InGaZnO4 in the amorphous phase, O atom (neighbours Ga at 1.86 Å (which has 4 O), Zn at 2.02 Å (4 O), In at 2.19 Å (5 O), In at 2.26 Å (6 O); 2.57 Å from the defect) at an O vacancy (charge 0; the missing O was bonded to 2 In, 1 Ga and 1 Zn; nearest metals In at 2.1 Å, Zn at 2.2 Å, In at 2.3 Å, Ga at 2.4 Å and Zn at 3.3 Å) by LAK with a full core hole on r2SCAN geometries (remark: such values missed their lab check; a learned potential made the glass) => O K-edge XANES onset shift (same atom, with defect minus without) -0.21 eV, change in oxygen K-edge X-ray absorption centroid energy from that of the same atom without the defect 0.01 eV